Sr2(CN2)Br2 (C2/m) / HSE06 / theoretical E_gap: 5.19 eV
BaPd2InF (P4/nmm) / r2SCAN+rVV10 / volume: 21.4 Å3/atom
KCuO (I4/mmm) / HSE06 / theoretical E_gap: 2.90 eV
Cu3Mg2O6 (P1) / r2SCAN / maximum local magnetic moment: 0.57 Bohr magnetons / magnetization: 0.00 T / E(lowest non-FM order) − E(FM): -11 meV per magnetic atom
CaAc2S4 (I-42d) / r2SCAN / theoretical E_gap: 2.79 eV
CoMnO3(OH) (P21) / r2SCAN+rVV10 / modulus of rigidity: 148 GPa / modulus of elasticity: 364 GPa
K2CuAuCl6 (P-1) / r2SCAN+rVV10 / net magnetization: 0.00 μ_B/atom
LiCaF3 (Cmcm) / r2SCAN / theoretical E_gap: 8.55 eV
MnSb4 (P21/c) / r2SCAN+rVV10 / crystallographic density Dx: 6.33 g/cm³ / E_hull (compound itself excluded from the hull): 90 meV per atom / E_coh: 2.93 eV per atom / D(EF): 0.32 per eV per atom
TiVGe (P4/nmm) / r2SCAN / volume: 14.9 Å3/atom
BiCuOTe (P4/nmm) / r2SCAN+rVV10 / formation enthalpy: -0.64 eV per atom
YFe6Co6 (Immm) / PBE / formation enthalpy: -0.08 eV per atom
K2NpF8 (I4/mmm) / r2SCAN / crystallographic density Dx: 3.65 g/cm³ / E_coh: 4.40 eV per atom
Ga2CrSbTe3 (R3m) / r2SCAN+rVV10 (remark: the magnetic order is undecided) / net magnetization: 0.43 μ_B/atom
Ti7W (Im-3m) / r2SCAN / net magnetization: 0.00 μ_B/atom
InAlSb2 (I-42d) / HSEsol / theoretical minimum direct energy gap: 1.38 eV / theoretical energy gap including spin-orbit interaction: 1.15 eV / crystallographic density Dx: 5.14 g/cm³ / E_hull (compound itself excluded from the hull): 0 meV per atom
TiSnF8 (Cmmm) / r2SCAN+rVV10 / crystallographic density Dx: 4.35 g/cm³ / E_hull (compound itself excluded from the hull): 19 meV per atom / E_coh: 4.69 eV per atom
Ge2H6BrCl (Cm) / r2SCAN+D4 / volume: 16.9 Å3/atom
lithium hexafluoroaluminate (R3) / PBE0 / theoretical E_gap: 11.58 eV
CsLiRe2O8 (P-3m1) / r2SCAN / volume: 19.1 Å3/atom
Co3NiPtCu (C2), transition: Curie / PBE force theorem, mean field / TC (MFA, magnetic force theorem): 1238 K
CsTl2LuF6 (R3) / HISS / theoretical bandgap energy Eg from HISS: 5.85 eV / theoretical difference between the lowest direct and fundamental band gaps (E_dir − Eg) in HISS: 0.09 eV
Mo5Te7Se3 (Cm) / r2SCAN+rVV10 / volume: 24.4 Å3/atom
RbKFe2F6 (I422) / r2SCAN+U / maximum local magnetic moment: 3.43 Bohr magnetons / magnetization: 0.00 T / E(lowest non-FM order) − E(FM): -35 meV per magnetic atom
Rb2Sb3 (Fmmm) / r2SCAN+rVV10 / formation enthalpy: -0.46 eV per atom
Li4SrAs2 (R-3m) / HSE06 / theoretical minimum direct energy gap: 2.15 eV
ScV3O5 (Cm) / r2SCAN+U / volume: 10.6 Å3/atom
NaZnBO3 (C2/c) / HSE06 / volume: 10.2 Å3/atom
Sc3Pd3SbAs2 (P-62m) / r2SCAN / formation enthalpy: -1.15 eV per atom
AgIrF6 (R-3) / r2SCAN / theoretical E_gap: 0.00 eV
Cs3Sr2Cl7 (I4/mmm) / r2SCAN / electronic contribution to the dielectric constant from r2SCAN: 2.40
Li2TiTeO6 (R3) / r2SCAN / formation enthalpy: -2.18 eV per atom